compound; symmetry; case; theory; remark; result
α-bismuth telluride; -; sodium interstitial; HSE06 + a hydrogenic model with r2SCAN's band mass; "a lower state may be missing; spin-orbit coupling matters here, and is left out; this method missed its lab check"; "trap level Et − Ev (+/0) 0.86 eV; trap depth Ec − Et (+/0) 0.00 eV"
wurtzite AlN; P63mc; B on Al's site; DD-RSH-CAM; -; "trap level Et − Ev (+/0) 1.37 eV; trap depth Ec − Et (+/0) 5.03 eV"
ordered Mg0.25Zn0.75Se; P-43m, no. 215; fluorine substitutional on selenium, atomically ordered alloy; HSE06 hybrid DFT; "the host's gap may be too narrow; this method missed its lab check"; "trap level Et − Ev (+/−) 2.31 eV; trap depth Ec − Et (+/−) 0.33 eV"
alpha-Al2O3; R-3c; Os on Al's site, in its lowest form at each charge; r2SCAN meta-GGA; not checked against measurements; "trap level Et − Ev (0/−) 4.21 eV; pressure coefficient of the (0/-1) charge transition level with respect to the valence band edge 8 meV/GPa; d(EC − ET)/dp, 0/-1 level 41 meV/GPa"
beta-Ga2O3; C2/m; N on O's site next to S on O's site, in its lowest form at each charge; HSE06 hybrid DFT; "its two charges lie on unlike sites or axes; not checked against measurements"; "trap level Et − Ev (+/−) 2.95 eV; pressure coefficient of the (+1/-1) charge transition level with respect to the valence band edge 5 meV/GPa; d(EC − ET)/dp, +1/-1 level 41 meV/GPa"
α-quartz germanium dioxide; P3121, no. 152; gold substitutional on germanium; r2SCAN with HSE06 band edges; "spin-orbit coupling matters here, and is left out; less sure for a partly filled d or f shell; a charge may not be stable; the host's gap may be too narrow"; "trap level Et − Ev (+/0) 1.44 eV; trap depth Ec − Et (+/0) 4.05 eV"
Cl_Se defect in freestanding single-layer 2H-WSe2 at −2% biaxial strain; -; -; HSE06 hybrid DFT; such values missed their lab check; "trap level Et − Ev (+/0) 1.40 eV; trap depth Ec − Et (+/0) 0.75 eV; position of the +1/0 defect transition level relative to E_vac -4.00 eV; trap level Et − Ev (0/−) 1.97 eV; trap depth Ec − Et (0/−) 0.18 eV; position of the 0/-1 defect transition level relative to E_vac -3.44 eV"
fluorite calcium fluoride; -; potassium substitutional on calcium; r2SCAN with HSE06 band edges + a polaron self-interaction correction; "the host's gap may be too narrow; this method missed its lab check"; "trap level Et − Ev (0/−) 2.44 eV; trap depth Ec − Et (0/−) 7.00 eV"
4H-silicon carbide; -; defect pair of an aluminum substitutional on silicon and a carbon antisite on the silicon site, ground-state configuration in each charge state; HSE06 hybrid DFT; not checked against measurements; "trap level Et − Ev (0/−) 0.44 eV; pressure coefficient of the (0/-1) charge transition level with respect to the valence band edge 0 meV/GPa; d(EC − ET)/dp, 0/-1 level 2 meV/GPa"
h-BN; P63/mmc; interstitial H, net spin 1 μB at charge 0 and 0 μB at charge -1; HISS; "one charge is never the lowest (negative U); this method missed its lab check"; "trap level Et − Ev (0/−) 2.85 eV; trap depth Ec − Et (0/−) 3.41 eV"
silicon carbodiimide nitride; Aea2, no. 41; cadmium substitutional on carbon; DD-RSH-CAM; -; "trap level Et − Ev (3+/2+) 1.92 eV; trap depth Ec − Et (3+/2+) 5.54 eV; trap level Et − Ev (2+/+) 2.18 eV; trap depth Ec − Et (2+/+) 5.28 eV; trap level Et − Ev (+/0) 2.76 eV; trap depth Ec − Et (+/0) 4.70 eV"
wurtzite GaN; P63mc; P on N's site next to a vacancy of N, net spin 1 μB at charge +2 and 0 μB at charge +1; DD-r2SCAN; one charge is never the lowest (negative U); "trap level Et − Ev (2+/+) 0.67 eV; trap depth Ec − Et (2+/+) 3.02 eV"
PZT 50/50; R3m, no. 160; nickel substitutional on titanium; r2SCAN with HSE06 band edges; "less sure for a partly filled d or f shell; a charge may not be stable; the host's gap is unsure; this method missed its lab check"; "trap level Et − Ev (2+/0) 0.21 eV; trap depth Ec − Et (2+/0) 3.67 eV; trap level Et − Ev (0/−) 1.05 eV; trap depth Ec − Et (0/−) 2.83 eV; trap level Et − Ev (−/2−) 1.10 eV; trap depth Ec − Et (−/2−) 2.78 eV"
wurtzite zinc oxide; -; osmium substitutional on zinc, ground-state configuration in each charge state; HSE06 hybrid DFT; "the spin is unsure; not checked against measurements"; "trap level Et − Ev (2+/+) 2.46 eV; pressure coefficient of the (+2/+1) charge transition level with respect to the valence band edge -15 meV/GPa; d(EC − ET)/dp, +2/+1 level 31 meV/GPa"
GaAl3P4; P-43m; interstitial As, an ordered alloy; HSE06 hybrid DFT; "a charge may not be stable; a lower state may be missing; the guest may have taken a host atom's site; this method missed its lab check"; "trap level Et − Ev (4+/+) 0.06 eV; trap depth Ec − Et (4+/+) 2.25 eV"
m-hafnium oxide; -; defect pair of a carbon substitutional on oxygen and a lanthanum substitutional on hafnium, O site with Hf coordination number 4 and average bond distance 2.20 Å, supercell moment 1 μB for charge -2, 0 μB for charge -3, metastable atomic arrangement for charge -3; DD-r2SCAN; the pair isn't bound at some charges; "trap level Et − Ev (2−/3−) 4.51 eV; trap depth Ec − Et (2−/3−) 2.07 eV"